Calculated properties

r2SCAN+U predicts that LiFe₂Rh₃O₈ (lithium iron rhodium oxide) [R3̄m] has a density of 6.20 g/cm³ and an energy above competing phases of 13 meV/atom.
evGW0 from r2SCAN predicts that MgGa2Se2S2 [R-3m] has a least direct gap by evGW0 of 3.09 eV.
r²SCAN predicts that Ca₂SmTaO₆ (calcium samarium tantalum oxide) [P2₁] (remark: 4f moments left out) has a magnetic moment of 0.00 μB per atom.
r2SCAN+rVV10 gives NaScSe [P4/nmm] a spin polarisation of the current, negative for the minority spin of 0.00 %, a root-mean-square Fermi velocity of 4.37 10⁵ m/s, a lowest plasma frequency of any direction of 1.26 eV, a resistivity times mean free path of 65.7 10⁻¹⁶ Ω m², a resistivity times mean free path, along the best axis of 55.0 10⁻¹⁶ Ω m² and a resistivity times mean free path, along the worst axis of 107.8 10⁻¹⁶ Ω m².
GGA-PBEsol gives LiNiH₃ (lithium nickel hydride) [Pm3̄m] a formation energy of -0.32 eV per atom.
r2SCAN+rVV10 gives K₂AgVSe₄ (potassium silver vanadium selenide) [Fddd] a formation energy of -0.95 eV per atom.
r2SCAN+rVV10 predicts that InGaTe₅ (indium gallium telluride) [I4̄] has a magnetic moment of 0.00 μB per atom.
r²SCAN predicts that the (111) surface of Cu3Se2S2 [I213] has a surface energy of 0.05 J/m².
HSEsol predicts that zinc-blende GeC [F-43m] has a magnetic moment of 0.00 μB per atom.
G0W0 from r2SCAN predicts that AgSr₃HBrF₃ [Imm2] (start: r²SCAN) has a least direct gap by G0W0 from r2SCAN of 3.12 eV and an excess of the least direct gap over the band gap by G0W0 from r2SCAN of 0.62 eV.
r²SCAN gives the Re-Al compound ReAl₂ [I4/mmm] a bulk modulus of 187 GPa.
r2SCAN+U predicts that Bi₃Fe₂GaO₉ (bismuth iron gallium oxide) [Cc] has a formation energy of -1.60 eV per atom.
r²SCAN predicts that WTe₉O₃₀ [R3̄] has a volume of 11.6 Å³ per atom.
rev-vdW-DF2 gives Ge₃Te₄ [R3̄m] a volume of 27.5 Å³ per atom.
r²SCAN gives LaInSb₂ (lanthanum indium antimonide) [Pnma] a volume of 29.8 Å³ per atom.
the bands' velocities (r2SCAN, with PBEsol's spin-orbit correction) gives Os₂B (osmium boride) [P6₃/mmc] (spin-orbit: if heavy) a plasma energy in r2SCAN, with any correction for spin-orbit coupling of 5.58 eV.
r²SCAN gives ordered Rb₀.₂₅K₀.₇₅Si₂ [P6/mmm] a contrast of the reflectance between polarisations at 633 nm of 10 points and a redness a* less yellowness b* of 26.
r²SCAN predicts that LiTiAlB₆ (lithium titanium aluminum boride) [P6mm] has a bulk modulus of 157 GPa.
r2SCAN+rVV10 predicts that the (110) face of Ga₂SnTe (gallium tin telluride) [I4̄2d] has a surface energy of 0.61 J/m².
r2SCAN+rVV10 gives Ba2AuAs [Cmcm] a free path beyond which half of the heat is carried at 300 K by the Boltzmann equation in r2SCAN of 13.8 nm and a share of the heat-carrying phonons' scattering that is by four-phonon collisions at 300 K by the Boltzmann equation in r2SCAN of 15.2 %.
r2SCAN+rVV10 predicts that Au₃Sn₅P₆ (gold tin phosphide) [I4̄3m] has a density of 7.24 g/cm³, an energy above competing phases of 69 meV/atom and a cohesive energy of 3.61 eV/atom.
Boltzmann equation in r2SCAN+rVV10 gives WMo3S8 [Pmmn] (remark: relaxed again to a volume 8% larger than its try's) a share of the lattice thermal conductivity that is tunnelling between modes at 300 K by the Boltzmann equation in r2SCAN of 0.19 %, a ratio of the best direction's lattice thermal conductivity to the worst's at 300 K by the Boltzmann equation in r2SCAN of 19.12, a lattice thermal conductivity in r2SCAN with dispersion forces at 300 K in the worst direction of 3.65 W/(m K), a mean width of the phonons, as a share of their frequency, in r2SCAN with dispersion forces at 300 K of 0.2 % and a mean lattice thermal conductivity at 300 K by the Boltzmann equation in r2SCAN of 46.72 W/(m K).
PBEsol, for the best-conducting or the mean polarisation predicts that rock-salt LaTe [Fm3̄m] (wavelength: 633, thickness: 10) (remark: above a zero of ε1 at 1.68 eV that is too damped to count) has an energy of the lowest plasmon for the best-conducting or the mean polarisation of 10.01 eV.
r2SCAN+rVV10 predicts that MgBe4Se4S [R3m] has a bulk modulus of 75 GPa.
GGA-PBEsol predicts that the (331) face of W-Mo-Tc compound W₂MoTc [Fm3̄m] has a work function of 4.48 eV.
r²SCAN predicts that the Ta-Ru compound TaRu₇ [P6̄m2] has a magnetic moment of 0.00 μB per atom.
r²SCAN gives K₅AlO₄ (potassium aluminum oxide) [P2₁/c] a density of 2.55 g/cm³, an energy above competing phases of -13 meV/atom and a cohesive energy of 3.80 eV/atom.
r²SCAN gives La₆Y₅ScO₁₈ (lanthanum yttrium scandium oxide) [P2₁/c] a volume of 15.0 Å³ per atom.
GGA-PBEsol predicts that the (10-13) surface of YMgAl [P63/mmc] has a work function of 3.42 eV.
r2SCAN, from the Fermi surface predicts that the Mo-Tc compound Mo₂Tc [I4/mmm] has a mean plasma frequency of 8.45 eV.
HSE06, on the structure from r2SCAN predicts that Ti₃ScSrK₃O₁₀ [Pm] has an electronic permittivity in HSE06 of 3.21.
r²SCAN gives LiCo₂B₂ (lithium cobalt boride) [I4/mmm] a highest vibration at Γ, without the longitudinal shift of 604 cm⁻¹, a lowest optical vibration of 264 cm⁻¹ and a root-mean-square frequency of the vibrations of 404 cm⁻¹.